Simulation summary

Formula & Space group & System & Method & Result \\
\hline
BaMg$_3$Ir & Pm$\bar{3}$m & Ir-193 Mossbauer data & DFT (r2SCAN) & isomer shift against Ir metal (Ir) 0.56 mm/s; quadrupole splitting (Ir) 0.00 mm/s \\
Mg4IrSn & P-1 & 193Ir Mössbauer spectrum & DFT (r2SCAN) & isomer shift against Ir metal (Ir) 1.04 mm/s \\
Y3IrPtIn3 & P-6 & 193Ir Mössbauer spectrum & DFT (r2SCAN) & isomer shift against Ir metal (Ir) 1.60 mm/s \\
SrCaIr$_2$N$_2$ & P$\bar{4}$m2 & Ir-193 Mossbauer data & DFT (r2SCAN) & isomer shift against Ir metal (Ir) 1.78 mm/s \\
Ba$_6$IrPt & R$\bar{3}$ & Ir-193 Mossbauer data & DFT (r2SCAN) & isomer shift against Ir metal (Ir) 3.02 mm/s \\
Ca$_2$TiIr$_3$ & P6$_3$/mmc & Ir-193 Mossbauer data & DFT (r2SCAN) & isomer shift against Ir metal (Ir) 1.48 mm/s \\
Ba$_2$NiIrIn$_4$ & Amm2 & Ir-193 Mossbauer data & DFT (r2SCAN) & isomer shift against Ir metal (Ir) 0.11 mm/s \\
Y$_2$IrSn & P4/mmm & Ir-193 Mossbauer data & DFT (r2SCAN) & isomer shift against Ir metal (Ir) 1.51 mm/s \\
Mg$_2$MnIrO$_6$ & R3 & Ir-193 Mossbauer data & DFT (r2SCAN) & isomer shift against Ir metal (Ir) -0.66 mm/s \\
YSc$_2$Ir & Cmcm & Ir-193 Mossbauer data & DFT (r2SCAN) & isomer shift against Ir metal (Ir) 2.63 mm/s \\
Ru4Ir3 & P63/m & 193Ir Mössbauer spectrum & DFT (r2SCAN) & isomer shift against Ir metal (Ir) 0.56 mm/s \\
Y$_2$MnIr$_2$ & Immm & Ir-193 Mossbauer data & DFT (r2SCAN) & isomer shift against Ir metal (Ir) 1.81 mm/s \\
BiIrS & Pca2$_1$ & Ir-193 Mossbauer data & DFT (r2SCAN) & isomer shift against Ir metal (Ir) -1.02 mm/s \\
NiRuIrPt & P4mm & Ir-193 Mossbauer data & DFT (r2SCAN) & isomer shift against Ir metal (Ir) 0.75 mm/s \\
NiIr$_2$ & Cmcm & Ir-193 Mossbauer data & DFT (r2SCAN) & isomer shift against Ir metal (Ir) 0.41 mm/s \\
Mo6Ni3IrN2 & P21 & 193Ir Mössbauer spectrum & DFT (r2SCAN) & isomer shift against Ir metal (Ir) 1.24 mm/s \\
La$_2$MgIr$_2$Al & Ibam & Ir-193 Mossbauer data & DFT (r2SCAN) & isomer shift against Ir metal (Ir) 1.97 mm/s \\
Y$_2$HfIr$_2$In$_3$ & Amm2 & Ir-193 Mossbauer data & DFT (r2SCAN) & isomer shift against Ir metal (Ir) 1.58 mm/s \\
SrIrIO6 & P312 & 193Ir Mössbauer spectrum & DFT (r2SCAN) & isomer shift against Ir metal (Ir) -1.63 mm/s \\
LaIr4Ge6 & I-42m & 193Ir Mössbauer spectrum & DFT (r2SCAN) & isomer shift against Ir metal (Ir) -0.29 mm/s \\
LaIrGeSi & Cmcm & 193Ir Mössbauer spectrum & DFT (r2SCAN) & isomer shift against Ir metal (Ir) 0.83 mm/s \\
Y2BiIrO8 & Cmmm & 193Ir Mössbauer spectrum & DFT (r2SCAN) & isomer shift against Ir metal (Ir) 0.25 mm/s \\
SrRuIr$_2$Ga$_4$ & R$\bar{3}$m & Ir-193 Mossbauer data & DFT (r2SCAN) & isomer shift against Ir metal (Ir) -0.34 mm/s \\
Ca$_4$IrAg & C2/c & Ir-193 Mossbauer data & DFT (r2SCAN) & isomer shift against Ir metal (Ir) 1.72 mm/s \\